formula  case  functional  remark  saddle-point energy (isolated molecule + pristine glass taken as zero) [eV]
fluorosilicate glass (SiOF) with 7% F (modelled as Si36F8O68)  reaction Si-O + H2 → Si-H + H-O of one molecule with one Si-O bond, lowest found in a search over such bonds  rev-vdW-DF2 on r²SCAN+rVV10 geometries  barely checked against measurements; the glass is a bond-switching model; probably about 0.2 eV too low, to judge by coupled cluster on molecules  2.10